DFT results

r2SCAN run on tetragonal OSb2Y4 [I4/mmm, tetragonal] finished: magnetic moment = 0.0 μB/atom
r²SCANh run on Ti12Sn3O30(NO2) [C2] (remark: the magnetic order is undecided) finished: magnetic moment = 0.0 μB/atom
r2SCAN run on orthorhombic InSi11Y20 [Amm2, orthorhombic] finished: magnetic moment = 0.0 μB/atom
LDA run on C49-Si2Ti finished: magnetic moment = 0.0 μB/atom